dissociation of adsorbed MoF into adsorbed Mo and F on Si-terminated Mo3Si(110) precovered with 5.9 F per nm², slab cell with a surface area of 1.35 nm² / RPBE//rev-vdW-DF2 (remark: the barrier may be too high, as the path starts above the reactants' lowest state; the layer rearranges into a higher form than its reference, and a lower one may exist) / energy of the transition state less that on the clean surface, both relative to the gas: 1.29 eV
CO loss from adsorbed Ir(hfac)(CO)2, Ir(hfac)(CO)2* → Ir(hfac)(CO)* + CO*, on Ir(111) at an Si precoverage of 7.4 nm⁻², 1.61 nm² cell, hfac: hexafluoroacetylacetonate / rev-vdW-DF2 (remark: this method missed its lab check on clean surfaces' barriers; the barrier may be too high, as the path starts above the reactants' lowest state; it binds differently on the clean surface) / energy of the transition state less that on the clean surface, both relative to the gas: 0.91 eV
Rh(acac)3(ads) → Rh(acac)2(ads) + acac(ads) on acac-precovered Rh(111) (1.3 acac/nm²), 1.57 nm² cell, acac: acetylacetonate / optB88-vdW//rev-vdW-DF2 (remark: the same calculation in rev-vdW-DF2 missed its lab check on clean surfaces' barriers; DFT didn't follow the whole path; the clean surface's value is doubtful; further bonds break past the saddle) / energy of the transition state less that on the clean surface, both relative to the gas: 1.55 eV
reaction SiH2Cl2* → SiH2Cl* + Cl* on Si-terminated IrSi(011) (axes b < a < c) precovered with 2.5 CH2CHCH2 per nm², slab cell with a surface area of 1.57 nm² / r²SCAN+rVV10//rev-vdW-DF2 (remark: the same calculation in rev-vdW-DF2 missed its lab check on clean surfaces' barriers; DFT didn't follow the whole path; the clean surface's value is doubtful) / energy of the transition state less that on the clean surface, both relative to the gas: 0.46 eV
reaction Ru(dmbd)(CO)3* → Ru(CH3C(CH2)C(CH2)CH2)(CO)3* + H* on Ru(10-15) precovered with 1.2 dmbd per nm², 1.69 nm² cell, dmbd: 2,3-dimethylbutadiene / optB88-vdW//rev-vdW-DF2 (remark: the same calculation in rev-vdW-DF2 missed its lab check on clean surfaces' barriers; the clean surface was searched harder than the layer; it binds differently on the clean surface) / energy of the transition state less that on the clean surface, both relative to the gas: 1.00 eV
the reaction Si3H8* → SiH3SiH2* + SiH3* on Si-terminated CoSi2(111) precovered with 3.4 (EtCp) per nm², 1.49 nm² cell / RPBE//rev-vdW-DF2 (remark: the layer has a lower arrangement that the search missed; only an estimate, as no saddle converged; the clean surface's cell may differ in width; it binds differently on the clean surface) / energy of the transition state less that on the clean surface, both relative to the gas: 2.43 eV
MoOCl3* + Zn* → MoOCl2* + ZnCl* over Mo(110) at an Zn precoverage of 14.3 per nm², slab cell with a surface area of 1.12 nm² / RPBE//rev-vdW-DF2 (remark: the clean surface's value is doubtful) / energy of the transition state less that on the clean surface, both relative to the gas: 3.05 eV
WCl6_ads + H_ads → WCl5_ads + HCl_ads on the Si-terminated tetragonal WSi2(112) surface pre-covered by 7.2 hydrogen atoms per square nanometre, slab cell with a surface area of 1.24 nm² / r²SCAN+rVV10//rev-vdW-DF2 (remark: the same calculation in rev-vdW-DF2 missed its lab check on clean surfaces' barriers; the layer rearranges into a higher form than its reference, and a lower one may exist; the clean surface's value is doubtful) / energy of the transition state less that on the clean surface, both relative to the gas: 1.50 eV
dissociation of Si2H6* into SiH3SiH2* and H* on the Si-terminated NiSi2(111) surface precovered with 15.6 Si atoms/nm², slab cell with a surface area of 1.15 nm² / RPBE//rev-vdW-DF2 (remark: it binds differently on the clean surface) / energy of the transition state less that on the clean surface, both relative to the gas: 0.23 eV
the reaction AlH(CH3)2* → AlH(CH3)* + CH3* on Al/Rh-terminated RhAl(110) precovered with 15.8 Al per nm², 1.01 nm² cell / r²SCAN+rVV10//rev-vdW-DF2 (remark: the same calculation in rev-vdW-DF2 missed its lab check on clean surfaces' barriers; the surface itself rearranges; the clean surface's value is doubtful) / energy of the transition state less that on the clean surface, both relative to the gas: 1.21 eV
the reaction SiCl4* → SiCl3* + Cl* on Ni/Si-terminated NiSi(111) precovered with 1.9 dmap per nm², 1.54 nm² cell, dmap: 1-dimethylamino-2-propoxide / RPBE//rev-vdW-DF2 (remark: the layer has a lower arrangement that the search missed; DFT didn't follow the whole path; the clean surface's cell may differ in width) / energy of the transition state less that on the clean surface, both relative to the gas: 0.71 eV
decomposition of MoF6* to MoF5* + F* over silicon-terminated tetragonal MoSi2(112) with preadsorbed iodine (4.8 atoms/nm²), slab cell with a surface area of 1.24 nm² / optB88-vdW//rev-vdW-DF2 (remark: the same calculation in rev-vdW-DF2 missed its lab check on clean surfaces' barriers; the surface itself rearranges; the layer rearranges into a higher form than its reference, and a lower one may exist; the clean surface's value is doubtful) / energy of the transition state less that on the clean surface, both relative to the gas: 1.36 eV